When monoclinic ordered Sc<sub>0.25</sub>Ga<sub>0.25</sub>Al<sub>0.5</sub>N (space group P2/m, No. 10) is calculated with DFT-PBEsol, the CBM effective mass is 0.30 m₀.